monoclinic Bi₂CuSn [C2/m], at 0.5 GPa
functional: PBEsol
D(E) averaged from about 0.2 eV below to about 0.2 eV above EF: 0.514 states/eV per atom
mean Fermi velocity ⟨vF⟩: 9.792 10⁵ m/s

orthorhombic Ag₄CuNiGe₂ [Pmm2], lattice parameters set to Ag₄CuNiSn₂ values
functional: PW91
D(E) averaged from about 0.2 eV below to about 0.2 eV above EF: 0.361 states/eV per atom

WTiSiGe [Pmm2]
functional: r2SCAN
D(E) averaged from about 0.2 eV below to about 0.2 eV above EF: 0.383 states/eV per atom

rhombohedral PtAu [R3̄m]
functional: PBEsol
D(E) averaged from about 0.2 eV below to about 0.2 eV above EF: 0.621 states/eV per atom
mean Fermi velocity ⟨vF⟩: 6.126 10⁵ m/s

hexagonal RuWCN [P6₃mc]
functional: LDA
D(E) averaged from about 0.2 eV below to about 0.2 eV above EF: 0.653 states/eV per atom

NiAs-type AlAs [P63/mmc]
functional: PBEsol
D(E) averaged from about 0.2 eV below to about 0.2 eV above EF: 0.196 states/eV per atom
mean Fermi velocity ⟨vF⟩: 6.598 10⁵ m/s
total energy per atom referenced to the wurtzite (B4) structure: 165.7 meV/atom

tetragonal InAl₂ [I4/mmm]
functional: LDA
D(E) averaged from about 0.2 eV below to about 0.2 eV above EF: 0.417 states/eV per atom
mean Fermi velocity ⟨vF⟩: 12.10 10⁵ m/s

ScB3N4 [Pmm2], on the lattice of AlB3N4
functional: LDA
D(E) averaged from about 0.2 eV below to about 0.2 eV above EF: 0.170 states/eV per atom

rhombohedral Ta₄Mo₂RuCo [R3̄m], +2% biaxial strain parallel to (0001), zero out-of-plane strain
functional: PBEsol
D(E) averaged from about 0.2 eV below to about 0.2 eV above EF: 0.458 states/eV per atom
spin polarization near EF: 45.30 %
largest local spin magnetic moment μ_spin: 1.095 μB
strain-induced change in total energy: 20.27 meV/atom
half-trace of the in-plane stress tensor (compression negative): 10.30 GPa

orthorhombic ordered AlTe₀.₅S₀.₅ [Fmmm]
functional: SCAN
D(E) averaged from about 0.2 eV below to about 0.2 eV above EF: 0.108 states/eV per atom

orthorhombic TaWN₂ [Pmm2], lattice parameters set to VWN₂ values
functional: PBEsol
D(E) averaged from about 0.2 eV below to about 0.2 eV above EF: 0.336 states/eV per atom

monoclinic CoNiGeSi [Pm]
functional: r2SCAN
D(E) averaged from about 0.2 eV below to about 0.2 eV above EF: 0.330 states/eV per atom

trigonal VHfTaSe₆ [P3m1]
functional: PBE+D3(BJ)
D(E) averaged from about 0.2 eV below to about 0.2 eV above EF: 0.455 states/eV per atom
spin polarization near EF: 33.99 %
largest local spin magnetic moment μ_spin: 1.169 μB

hexagonal PVC₂ [P6₃mc]
functional: revPBE
D(E) averaged from about 0.2 eV below to about 0.2 eV above EF: 0.653 states/eV per atom

orthorhombic TiWSi₄ [Amm2]
functional: PBEsol
D(E) averaged from about 0.2 eV below to about 0.2 eV above EF: 0.534 states/eV per atom

rhombohedral HfZr₄C₂N₃ [R3m], at 8 GPa
functional: PBE
remark: doubtful
D(E) averaged from about 0.2 eV below to about 0.2 eV above EF: 0.232 states/eV per atom

Heusler TaRu₂Al
functional: PBEsol
remark: doubtful
D(E) averaged from about 0.2 eV below to about 0.2 eV above EF: 0.032 states/eV per atom

CSi3 [P3m1]
functional: PBE
D(E) averaged from about 0.2 eV below to about 0.2 eV above EF: 0.218 states/eV per atom
mean Fermi velocity ⟨vF⟩: 4.916 10⁵ m/s

orthorhombic Ti₃Sn [Cmcm], under uniaxial strain of +2% in the [010] direction
functional: LDA
D(E) averaged from about 0.2 eV below to about 0.2 eV above EF: 0.915 states/eV per atom
strain-induced change in total energy: 3.062 meV/atom
axial stress under uniaxial loading (tensile positive): 2.909 GPa

Ga [Cmce], +1% biaxial strain in the (100) plane, other dimensions held
functional: LAK
D(E) averaged from about 0.2 eV below to about 0.2 eV above EF: 0.174 states/eV per atom
mean Fermi velocity ⟨vF⟩: 8.382 10⁵ m/s

hexagonal tantalum mononitride [P6₃/mmc]
functional: PBEsol
D(E) averaged from about 0.2 eV below to about 0.2 eV above EF: 0.173 states/eV per atom
mean Fermi velocity ⟨vF⟩: 4.138 10⁵ m/s

monoclinic TiNbMoSi₆ [P2], -1.2% biaxial strain parallel to (001)
functional: PBEsol
D(E) averaged from about 0.2 eV below to about 0.2 eV above EF: 0.339 states/eV per atom
strain-induced change in total energy: 6.244 meV/atom
half-trace of the in-plane stress tensor (compression negative): -5.854 GPa

monoclinic FeCo₄ [C2/m], under uniaxial strain of +1% in the [100] direction
functional: optB88-vdW
D(E) averaged from about 0.2 eV below to about 0.2 eV above EF: 1.030 states/eV per atom
spin polarization near EF: -63.37 %
largest local spin magnetic moment μ_spin: 2.537 μB

CaCu5-type SrCu₅ [P6/mmm], +4.5% biaxial strain parallel to (0001), zero out-of-plane strain
functional: PBE
D(E) averaged from about 0.2 eV below to about 0.2 eV above EF: 0.426 states/eV per atom
strain-induced change in total energy: 30.15 meV/atom
half-trace of the in-plane stress tensor (compression negative): 6.027 GPa

PtPdSi2 [Pmn21], +1.2% uniaxial strain along [100]
functional: revPBE
D(E) averaged from about 0.2 eV below to about 0.2 eV above EF: 0.248 states/eV per atom
strain-induced change in total energy: 0.637 meV/atom
axial stress under uniaxial loading (tensile positive): 1.260 GPa

tetragonal MnCo₄Ni₃ [P4̄m2], +1.6% biaxial strain parallel to (100)
functional: PBEsol
D(E) averaged from about 0.2 eV below to about 0.2 eV above EF: 1.172 states/eV per atom
spin polarization near EF: -35.67 %
largest local spin magnetic moment μ_spin: 2.746 μB
strain-induced change in total energy: 3.742 meV/atom
half-trace of the in-plane stress tensor (compression negative): 3.580 GPa

NiAs-type titanium monoarsenide [P6₃/mmc], +0.8% biaxial strain parallel to (0001)
functional: PBEsol
D(E) averaged from about 0.2 eV below to about 0.2 eV above EF: 0.785 states/eV per atom
mean Fermi velocity ⟨vF⟩: 3.030 10⁵ m/s
strain-induced change in total energy: 0.474 meV/atom
half-trace of the in-plane stress tensor (compression negative): 1.172 GPa

Nb2SnS [Imm2]
functional: PW91
D(E) averaged from about 0.2 eV below to about 0.2 eV above EF: 0.421 states/eV per atom
mean Fermi velocity ⟨vF⟩: 3.407 10⁵ m/s

rhombohedral PbGeAs₂ [R3m]
functional: optB86b-vdW
D(E) averaged from about 0.2 eV below to about 0.2 eV above EF: 0.170 states/eV per atom
mean Fermi velocity ⟨vF⟩: 3.545 10⁵ m/s

hexagonal gallium monosulfide [P6₃/mmc], initial structure: wurtzite
functional: r2SCAN+D3(BJ)
D(E) averaged from about 0.2 eV below to about 0.2 eV above EF: 0.330 states/eV per atom
mean Fermi velocity ⟨vF⟩: 7.022 10⁵ m/s
energy relative to the P6̄m2 phase: 411.1 meV/atom

post-perovskite calcium iridate, at 4 GPa
functional: r2SCAN
remark: doubtful
D(E) averaged from about 0.2 eV below to about 0.2 eV above EF: 0.278 states/eV per atom
largest local spin magnetic moment μ_spin: 0.624 μB

rhombohedral Ta₂NbMoC₄ [R3m]
functional: rev-vdW-DF2
D(E) averaged from about 0.2 eV below to about 0.2 eV above EF: 0.399 states/eV per atom